DFT results

With r2SCAN ΔSCF on HSE06+D3(BJ) geometries, we obtain for a W atom (bonded to 5 Se at 2.47 to 2.54 Å; 3.0 Å from the defect's centre; 2.9 Å into the monolayer WSe2 from the other interface) at a Se vacancy with added 2 F (charge -2; 1.2 Å into the monolayer WSe2 from the interface) in a stack of a-HfO2 on monolayer WSe2 (remark: atoms' shifts narrowly missed their lab check; one small model of the interface) a W 4f core-level binding-energy shift relative to the mean line inside the defect-free monolayer WSe2 of -1.19 eV.